Computed values

Formula  Symmetry  Theory  Result
orthorhombic ScZn3  Pnma, #62  DFT (r2SCAN)  width of the photon-energy range with hyperbolic dispersion 0.00 eV; mean imaginary part of the interband dielectric function from 800 to 2500 nm 37
V2Pd9Au  P4/mmm  DFT (r2SCAN)  Fermi-level density of states 0.89 per eV per atom